Computed values

Within rev-vdW-DF2, adsorbed BCl3 on the distorted bare c-TaN(100) surface (molecular adsorption, coverage 0.65 nm⁻²) (remark: distant slab atoms move, so it may depend on the cell's size; the thin slab distorts; the surface is metastable, as it has a lower form; a bond of the surface opens) is found to have a shortest interfacial Cl-Ta bond, adsorbate Cl to substrate Ta of 2.60 Å.